Simulation summary

Task: estimate the r2SCAN+rVV10 result for Sc3AuO(101) surface [Imma, No. 74].
Answer: surface energy 1.79 J/m²

Q: What does r2SCAN+rVV10 give for Ga5SnSb3Te(2-10) surface [P1, No. 1]?
A: The surface energy is 0.68 J/m².

Task: estimate the r2SCAN+rVV10 result for CsI2F(110) surface [P4/mmm, No. 123].
Answer: surface energy 0.14 J/m²

Q: What does DFT-r2SCAN give for L21 MgNi2Sb(331) surface (treated as non-magnetic) (remark: perhaps lowered by a distortion)?
A: The surface energy is 0.87 J/m².

Q: What does DFT-r2SCAN give for SrCaLaBiO6(100) surface [P2_1, No. 4]?
A: The surface energy is 1.13 J/m².

Q: What does DFT-r2SCAN give for ScMg2Zn(116) surface [I4/mmm, No. 139]?
A: The surface energy is 1.19 J/m².

Task: estimate the DFT-r2SCAN result for HfZr4C4(201) surface [C2/m, No. 12].
Answer: surface energy 2.25 J/m²

Task: estimate the DFT-r2SCAN result for NdRhCu(101) surface [Pnma, No. 62].
Answer: surface energy 1.21 J/m²